{"formula": "dissociation step *CH₃OH → *CH₃ + *OH on F/Ir(211) with 12.8 F atoms per nm² already on the surface", "case": "lateral cell area: 1.09 nm²", "xc": "rev-vdW-DF2", "remark": "this method missed its lab check on clean surfaces' barriers; the barrier may be far too high, as the path may not begin at the reactant's lowest pose", "forward barrier E_a,fwd, referenced to the adsorbed reactant [eV]": 1.87, "ΔΔE_TS (covered − clean, each vs. gas phase) [eV]": -0.34}
{"formula": "the reaction Rh(cyclo[CH2CH2CHCHCH2CHCHCH])* → Rh* + cyclo[CH2CH2CHCHCH2CHCHCH]* on Rh(100)", "xc": "RPBE//rev-vdW-DF2", "remark": "DFT didn't follow the whole path", "forward barrier E_a,fwd, referenced to the adsorbed reactant [eV]": 1.27}
{"formula": "the reaction Co(acac)3* → Co(acac)2* + acac* on Si-terminated CoSi2(111) precovered with 2.0 acac per nm²", "case": "1.49 nm² cell, acac: acetylacetonate", "xc": "optB88-vdW//rev-vdW-DF2", "remark": "the same calculation in rev-vdW-DF2 missed its lab check on clean surfaces' barriers; the surface itself rearranges; a lower path may have been missed; DFT didn't follow the whole path", "forward barrier E_a,fwd, referenced to the adsorbed reactant [eV]": 1.45, "E_TS relative to the gas-phase reactant [eV]": 0.14}
{"formula": "the reaction SiH2I2* → SiHI2* + H* on Ni/Si-terminated NiSi(111) precovered with 1.9 (EtCp) per nm²", "case": "1.54 nm² cell", "xc": "rev-vdW-DF2", "remark": "this method missed its lab check on clean surfaces' barriers; the saddle has no imaginary mode on a rigid slab", "forward barrier E_a,fwd, referenced to the adsorbed reactant [eV]": 0.03, "activation energy of the reverse reaction from the separately adsorbed products [eV]": 1.13, "E_TS relative to the gas-phase reactant [eV]": -0.97}